VTa2NbC4 (P4/mmm) | PBEsol | density of states within about 0.2 eV of the Fermi level 0.431 states/eV per atom | shear modulus (Hill average) 223.4 GPa | Young's modulus (Hill average) 546.3 GPa | elastic constant C11 625.1 GPa | elastic constant C12 249.8 GPa | elastic constant C13 117.4 GPa
In2AlP2As (P3m1, trigonal), (0001) in-plane biaxial strain of -0.5% | N12 | theoretical smallest direct gap 1.304 eV
SrMgPtGe2 (I-4m2, tetragonal), (001) in-plane biaxial strain of +2.25% | r2SCAN+D3(BJ)-ATM | density of states within about 0.2 eV of the Fermi level 0.337 states/eV per atom | energy relative to the unstrained cell 8.282 meV/atom | mean in-plane stress, positive in tension 2.720 GPa
Rb2YScS4 (P2/m, monoclinic) | r2SCAN | hole mass (harmonic mean over directions) 0.564 m_e
CaIrSn3 (I4mm, tetragonal) | r2SCAN | lattice constant a 4.773 Å | lattice constant c 11.04 Å | density 7.774 g/cm³ | mean distance to the nearest neighbour 2.752 Å
roquesite (CuInS2), (100) in-plane biaxial strain of -3% | r2SCAN+D4 | theoretical band gap 0.4 eV; vs observed: unstrained CuInS2 (chalcopyrite, I-42d): band gap 1.53 eV (300 K)
CaNi4O8 (R-3m, rhombohedral), (0001) in-plane biaxial strain of +1.5% | r2SCAN+SOC | largest spin moment on one atom 1.654 μB | largest orbital moment on one atom, in size 0.079 μB
Hf3MoC4 (Cmmm, orthorhombic) | MACE-MPA-0 (machine-learned potential) (remark: without LO-TO splitting) | highest zone-center phonon 718 cm⁻¹
Mg2NbO3 (C2/m, monoclinic) | r2SCAN | density of states within about 0.4 eV of the Fermi level 0.146 states/eV per atom | shear modulus (Hill average) 133.7 GPa | Young's modulus (Hill average) 329.4 GPa | highest zone-centre vibration of the computed cell 686.8 cm⁻¹ | Poisson's ratio (Hill average) 0.232 | longitudinal speed of sound in a polycrystal 8.419 km/s
ordered FeSi0.75Ge0.25 (Im-3m, cubic) | PBEsol | formation energy -0.5 eV per atom
TiSnS4 (I-4, tetragonal) | PBEsol (remark: without LO-TO splitting) | highest zone-center phonon 421 cm⁻¹
Pt2Si (P-62m, hexagonal) | MS2 | density of states within about 0.2 eV of the Fermi level 0.206 states/eV per atom
TaSi2C3 (P63mc, hexagonal) | HSE06 | theoretical band gap 0.0 eV
Ni2SnPbO6 (R3, rhombohedral) | r2SCAN | highest zone-centre vibration of the computed cell 603.1 cm⁻¹ | largest spin moment on one atom 1.683 μB
TaMoRh6 (P-6m2, hexagonal) | r2SCAN | resistivity from phonons at 300 K (in the basal plane) 14.59 μΩ cm | resistivity from phonons at 300 K (along c) 14.57 μΩ cm | electron-phonon coupling constant λ 0.296 | electrons' mean free path at 300 K 9.311 nm
Nb2FeNiSn2 (I-42d, tetragonal) | PBEsol | formation energy -0.3 eV per atom
Cd2MnI5Cl (Cm, monoclinic), -3% axial strain in the [100] direction | HSE06 | largest spin moment on one atom 4.571 μB
MgZn4Se2Te3 (I-4m2, tetragonal), +1.2% axial strain in the [001] direction | HSE06 | mean transverse strain -0.424 %
BaTiNb2O8 (P-3m1, trigonal), +3% axial strain in the [11-20] direction | PBEsol | energy relative to the unstrained cell 3.885 meV/atom | uniaxial stress, positive in tension 2.554 GPa
SrLaNb2O6 (I-42m) | r2SCAN | volume 13 Å³ per atom
AgBrCl (P21/m, monoclinic) | rVV10 | formation energy -0.5 eV per atom
YZrTi2P2 (I4mm, tetragonal), at the lattice parameters of ScZrTi2P2 | PBEsol | mean distance to the nearest neighbour 2.608 Å | mean distance from the Y site to its 5 nearest neighbours 2.717 Å
LaPd2Au4 (I4/mmm) | r2SCAN | volume 19 Å³ per atom
In3Al2P3As2 (R3m) | r2SCAN+D3(BJ) | theoretical band gap 1.2 eV
AlSiTe3 (C2/m) | rVV10 | electron effective mass 0.41 electron masses
Sr2SiO4 (I4/mmm, tetragonal) | PBEsol | elastic Debye temperature 579.1 K
NbSe2H (R3m, rhombohedral) | rev-vdW-DF2 | electron effective mass 0.60 electron masses
MgYPdCu (F-43m, cubic) | LDA | bulk modulus 98 GPa
MgPt5 (Cmmm, orthorhombic), +1.5% axial strain in the [100] direction | r2SCAN+SOC | theoretical band gap 0.0 eV
ordered Sn0.4Si0.1Ge0.5 (Imm2, orthorhombic), (010) in-plane biaxial strain of -1% | MACE-MPA-0 (machine-learned potential) (remark: without LO-TO splitting) | highest zone-center phonon 276 cm⁻¹
ordered Ta2.5Nb1.5Pt (Amm2, orthorhombic) | MACE-MPA-0 (machine-learned potential) | volume 18 Å³ per atom
wurtzite ZnO, (10-10) in-plane biaxial strain of +0.8% | PBEsol on HSE06 bands+SOC | electron mobility at 300 K (mean over directions) 365.7 cm²/(V s) | electron mobility at 300 K (in the strained plane, on average) 355.8 cm²/(V s) | electron mobility at 300 K (normal to the strained plane) 385.4 cm²/(V s); vs observed: unstrained ZnO (adamantine, P63mc): electron mobility 200 cm²/(V s) (300 K, Hall mobility)